Calculated properties

formula & case & functional & remark & ¹¹⁵In NQCC (C_Q) [MHz] & η$_{Q}$ \\
\hline
amorphous oxide with a metal composition of In:Ga:Zn = 4:1:1 & In atom (bonded to 5 O; 3.81 Å from the defect) at interstitial H (charge -1; as a hydroxyl; nearest metals In at 2.6 Å, In at 2.6 Å, In at 2.7 Å, Ga at 3.1 Å and In at 3.1 Å) & r2SCAN & such values missed their lab check, which had only other elements; a learned potential made the glass; metals trap two of the electrons, and in HSE06 such forms are almost never as stable as charge +1; includes a lasting rearrangement of the glass & 290 & 0.72 \\